Calculated properties

Calculations on orthorhombic YAl (space group Cmcm, no. 63) with LDA (remark: doubtful: it includes the strain energy of another functional's geometry) yield a formation energy of -0.42 eV/atom.
Calculations on cubic ytterbium dodecaboride (space group Fm$\bar{3}$m, no. 225) with r²SCAN yield a formation energy of -0.23 eV/atom.
With PBEsol, we obtain for orthorhombic Hf2TaMoGe2 (space group Pmc21) a formation energy of -0.66 eV/atom.
Calculations on monoclinic MoRuNi (space group P2$_1$/m, no. 11) with r²SCAN yield a formation energy of -0.03 eV/atom.
Calculations on tetragonal TiRh$_4$Al$_5$ (space group P4/mmm, no. 123) with OFR2 (remark: doubtful: it includes the strain energy of another functional's geometry) yield a formation energy of -0.94 eV/atom.
Measurements on Na3SbO4 (phase not stated) find a formation enthalpy of -352 kcal/mol (298 K). With r²SCAN, we obtain for Na3SbO4 (space group P4122) a formation energy of -1.83 eV/atom.
Calculations on monoclinic RuRh$_2$Pt$_6$ (space group C2/m, no. 12) with HSE06 (remark: doubtful: it includes the strain energy of another functional's geometry) yield a formation energy of 0.00 eV/atom.
With rev-vdW-DF2, we obtain for Au2Sn3 (space group P63/mmc) (remark: doubtful: it includes the strain energy of another functional's geometry) a formation energy of -0.17 eV/atom.